First-principles data

Calculations on a C atom (bonded to 3 H and Si; C-Si 1.85 Å) of intact adsorbed trimethyl(pyrrolidino)silane on a-Al2O3 with OH coverage of 7.2 nm⁻² (θ = 0.90 nm⁻²) with HSE06 ΔSCF on r2SCAN+rVV10 geometries (remark: not checked against measurements; one small patch, and a learned potential made the glass; the surface is metastable, as it has a lower form; a bond of the surface opens) yield a core-level C 1s binding-energy shift (relative to C bonded to 3 H and Si in gaseous SiMe3(NC4H8)) of -0.17 eV.
With PBEsol + non-self-consistent spin-orbit coupling on rescaled r2SCAN geometries, we obtain for a free-standing 1.23 nm thick (100) film of Ag in Fm-3m (6 atomic layers, 300 K, current along [001]) (remark: not checked against measurements) a ballistic conductance per width of 12.5 G₀/nm, a ballistic conductance per cross-sectional area of 0.795 ×10¹⁵ S/m², a ratio to the bulk's ballistic conductance per area of 0.914 and a ratio to the bulk's conductivity (at the same constant relaxation time) of 0.865.
With r2SCAN+rVV10, we obtain for the reaction Hf(NEtMe)4 → Hf(NEtMe)3* + NEtMe* (Hf(NEtMe)4 = tetrakis(ethylmethylamido)hafnium) on clean Ru(0001) (lateral cell area: 1.01 nm²) (remark: crowded by its periodic images) a Hf-N distance at the transition state (a bond that the reaction breaks) of 2.54 Å and a lower bound on the transition state's imaginary frequency of 133 cm-1.
Calculations on CH3OH(a) → CH3(a) + OH(a) on fluorine-precovered molybdenum (110) at 10.7 F nm⁻² (simulation cell of 1.12 nm² in the surface plane) with harmonic transition-state theory on optB88-vdW//rev-vdW-DF2 (remark: the same calculation in rev-vdW-DF2 missed its lab check on clean surfaces' barriers; the layer rearranges into a lower form than its reference; the layer has a lower arrangement that the search missed; counts from the reactant's rearranged layer; the top may be too high, as its layer is in a higher form than the reactant's) yield a log10 of the forward rate constant in s⁻¹ (200 °C) of 2.9, a log10 of the forward rate constant in s⁻¹ (300 °C) of 4.9 and a log10 of the forward rate constant in s⁻¹ (400 °C) of 6.4.
With PBE0-D3(BJ) on r2SCAN+rVV10 geometries, we obtain for the reaction Ti-O + HF → Ti-F + H-O of one molecule with one Ti-O bond in TiO2 in non-crystalline form (for one 1.88 Å Ti–O bond chosen for its low-energy transition state, attacked Ti coordinated by 6 O, leaving O by 3 Ti, Ti–O–Ti angles 94° and 131° to that bond) (remark: barely checked against measurements; a learned potential made the glass; probably about 0.2 eV too low, to judge by coupled cluster on molecules; the search is unsure in glasses with a metal; the attacked bond doesn't fully break; a higher saddle may lie on the way) a transition-state energy (relative to the free gas and the empty glass) of 0.03 eV and an activation barrier (from the molecule's lowest state beside the bond) of 0.29 eV.
With PBEsol + Boltzmann transport with a constant relaxation time, we obtain for ZrReSi in P-62m (after r2SCAN structural relaxation) (remark: the same calculation in r2SCAN missed its lab check on Hall coefficients for a constant mean free path; so anisotropic that a polycrystal's value can lie far from the mean) an ordinary weak-field Hall coefficient at 295 K (negative if electron-like) (field along a) of 5.17 ×10⁻¹⁰ m³/C, an ordinary weak-field Hall coefficient at 295 K (negative if electron-like) (field along c) of 24.6 ×10⁻¹⁰ m³/C and an ordinary weak-field Hall coefficient at 295 K (negative if electron-like) (averaged over directions) of 11.7 ×10⁻¹⁰ m³/C.
With r2SCAN+rVV10, we obtain for a Pca2_1 HfO2 (011) slab in vacuum (4 cation layers) (uncapped clean surfaces, c-axis polar) (remark: not checked against measurements; it may have no barrier to the lower form; only metastable) a polar displacement in the film's middle as a share of the bulk's (along the bulk's direction) of 44 %, a polar displacement of the cations relative to the anions in the film's middle (in-plane magnitude) of 0.214 Å and a polar displacement of the cations relative to the anions in the film's middle (toward the positive face) of 0.017 Å.
With r2SCAN, we obtain for an O atom (bonded to 2 In and 1 Ga; 3.20 Å from the defect) at an O vacancy holding one H (charge -1; as H on metal; the missing O was bonded to 2 Ga and 1 Zn; nearest metals Zn at 1.6 Å, Ga at 1.8 Å, Ga at 1.9 Å, Zn at 3.2 Å and In at 3.3 Å) in am-InGaZnO4 (remark: not checked against measurements; a learned potential made the glass; it may ionize in a larger cell; metals trap two of the electrons, and in HSE06 such forms are almost never as stable as charge +1; without the cell's charged background, about 0.2 eV higher per unit of positive charge; with the core hole its sign may differ) an initial-state O 1s binding-energy shift (relative to its element's mean in the defect-free film) of 0.25 eV and an initial-state O 1s binding-energy shift (relative to the same atom without the defect) of -0.33 eV.
With DD-RSH-CAM, we obtain for Ru on B's site in BN in F-43m (remark: less sure for a partly filled d or f shell; a charge may not be stable) a transition level above valence band (+2/+1) of 0.01 eV and a transition level below conduction band (+2/+1) of 6.53 eV.
Calculations on S substituting for O (S_{O}) in ZnO (charge 0, atom: O with 4 Zn at 1.98 Å, 5.2 Å from the defect) with r2SCAN ΔSCF (remark: such values missed their lab check) yield a core-level O 1s binding-energy shift (relative to the perfect crystal) of 0.01 eV, an initial-state part of the O 1s shift (relative to the perfect crystal) of 0.04 eV and a final-state (screening) part of the O 1s shift (relative to the perfect crystal) of -0.03 eV.
With scalar-relativistic ωB97M-V, we obtain for an isolated pair of neutral Al and Co atoms (lowest electronic state found, relative to the separate atoms) (remark: not checked against measurements) an interaction energy (1 Å apart) of 53.69 eV, an interaction energy (1.1 Å apart) of 33.08 eV, an interaction energy (1.2 Å apart) of 20.89 eV, an interaction energy (1.3 Å apart) of 13.43 eV, an interaction energy (1.4 Å apart) of 8.278 eV and an interaction energy (1.5 Å apart) of 4.887 eV.
With transition-state theory on rev-vdW-DF2//r2SCAN+rVV10, we obtain for the reaction O-H* + PH2(tBu) → O-PH(tBu)* + H2 (PH2(tBu) = (tert-butyl)phosphine) on methyl-functionalized amorphous SiO2 (model of SiOCH) with 2.8 Si-CH3/nm² and 1.4 OH/nm² (cell footprint 1.45 nm², gas pressure set to 10 Pa) (remark: this method missed its lab check on sticking probabilities; one patch of a glass that a learned potential made; the slab may have a lower form; with estimated vibrations) a Arrhenius activation energy of the reaction from the adsorbed state (250 °C) of 2.65 eV, a log10 of the rate constant of the reaction from the adsorbed state in s⁻¹ (250 °C) of -14.4, a log10 of the reverse rate constant in s⁻¹ (250 °C) of -9.3 and a log10 of the reaction probability per collision (250 °C) of -26.2.
Calculations on vacancy-compensated Mg-doped Pca2₁ ZrO2, Mg on 3.12% of cation sites and vacancies on 1.56% of O sites ((001) film, -1% biaxial strain, one Zr31MgO63 SQS) with r2SCAN+rVV10 yield a mean Born effective charge of Mg of 2.28 e, a mean Born effective charge of Zr of 5.34 e and a mean Born effective charge of O of -2.67 e.
Calculations on the reaction tmeda* → CH3N(CH3)CH2CHN(CH3)CH3* + H* on Ni(111) (tmeda: tetramethylethylenediamine) with harmonic transition-state theory on RPBE//rev-vdW-DF2 (remark: the reactant is unbound in this method, so this means little) yield a log10 of the forward rate constant in s⁻¹ (200 °C) of 10.4, a log10 of the forward rate constant in s⁻¹ (300 °C) of 11.1 and a log10 of the forward rate constant in s⁻¹ (400 °C) of 11.6.
Calculations on Ga on Hf's site next to interstitial H in HfZrO4 in Pc (polar orthorhombic phase, Hf and Zr in alternate (001) planes, charge 0, C1 symmetry, local vibrational mode: the 2nd highest of 2, a bend or wag of H across its bond to O) with r2SCAN yield a harmonic wavenumber of 1102 cm-1, a harmonic wavenumber (D in place of the defect's H) of 803 cm-1 and a harmonic wavenumber (¹⁸O in place of ¹⁶O at an O 0.98 Å from the defect's H) of 1101 cm-1.
Calculations on interstitial O in zinc-blende BP in F-43m (neutral, 1e20 defects/cm³) with r2SCAN + T-matrix and Boltzmann transport (remark: this method missed its lab check; rough, as an atom is too loosely held to be harmonic) yield a mean phonon-defect scattering rate from the force-constant change alone (1.5 THz) of 0.019 ns⁻¹, a mean phonon-defect scattering rate from the force-constant change alone (2 THz) of 0.11 ns⁻¹, a mean phonon-defect scattering rate from the force-constant change alone (3 THz) of 18 ns⁻¹, a mean phonon-defect scattering rate from the force-constant change alone (4 THz) of 23 ns⁻¹, a mean phonon-defect scattering rate from the force-constant change alone (6 THz) of 23 ns⁻¹ and a mean phonon-defect scattering rate from the force-constant change alone (8 THz) of 65 ns⁻¹.